According to LDA, Mo2GaC MAX phase (P63/mmc) has a TD-DFT optical penetration depth δp at λ = 30.4 nm of 9.8 nm, a TD-DFT optical penetration depth δp at λ = 58.4 nm of 8.5 nm, a reflectance at a wavelength of 30.4 nm from time-dependent density functional theory of 1.51 % and a reflectance at a wavelength of 58.4 nm from time-dependent density functional theory of 18.1 %.

According to r2SCAN with spin-orbit coupling, Sn2SeS (Pmn21) has a VB-edge spin splitting Δv from r2SCAN of 1 meV, a CB-edge spin splitting Δc from r2SCAN of 0.000 meV, a r2SCAN Rashba coefficient αR at the CBM of 0.08 eV Å, a uniaxial spin fraction at the CB edge (r2SCAN) of 97 % and an overall weight of one spin axis in the CB-edge spin texture with the r2SCAN meta-GGA of 97 %.

According to at 1550 nm, r2SCAN carried to HSE06's gap by Miller's rule, barium trisulfide (P-421m) (wavelength: 1550) has a maximum phase-matched effective nonlinear coefficient at 1550 nm of 1.87 pm/V, a d_eff²/n³ for phase-matched SHG at 1550 nm of 0.31 pm²/V², an orientationally averaged second-order non-linear coefficient d for a 1550 nm pump of 1.71 pm/V and a largest nonlinear optical coefficient d over all directions at 1550 nm with all waves co-polarised of 2.33 pm/V.

At the PBE force theorem level, Rh2FeIn (Fm-3m) (transition: Curie) shows a force-theorem Weiss temperature of 601 K, a spin-wave bandwidth (magnetic force theorem) of 87 meV and a force-theorem spin wave stiffness coefficient of 304 meV Å².

At the r2SCAN level, BaPdB2O5 (C2) shows a V/N of 13.8 Å3/atom.

At the r2SCAN+rVV10 level, KLiBe2F6 (I-42d) shows a net spin moment of 0.00 μ_B/atom.

According to r2SCAN+rVV10, Na2PdBr4 (C2/m) has a V/N of 27.2 Å3/atom.

According to optB86b-vdW, ZnIn2Se2S2 (C2) has a net spin moment of 0.00 μ_B/atom.